HSE06-D3(BJ)//r²SCAN+rVV10 gives an inhibitor layer of benzaldehyde (bound by benzaldehyde + H* → C7H7O*) on a-SiO<sub>2</sub> with an OH site density of 4.1 sites/nm² (surface cell area 1.45 nm²) (remark: r2SCAN+rVV10 missed its lab check on layers' densities and losses; one patch of a glass that a learned potential made; the slab has a lower form; this layer may not form) a saturation packing density, limited by available sites or by a loss of over 0.5 eV in energy gain relative to the first molecule of 1.4 molecules per nm².
r²SCAN+rVV10 predicts that an inhibitor layer of trimethoxy(propyl)silane (bound by Si(nPr)(OMe)3 → SiC6H15O3* + ½ H2) on clean Cu(111) (surface cell area 1.48 nm²) (remark: this method missed its lab check on layers' densities and losses; the full layer is bonded otherwise than a lone molecule; the full layer is unfavourable at 200 °C and 100 Pa; this layer may not form) has a saturation packing density, limited by available sites or by a loss of over 0.5 eV in energy gain relative to the first molecule of 2.0 molecules per nm².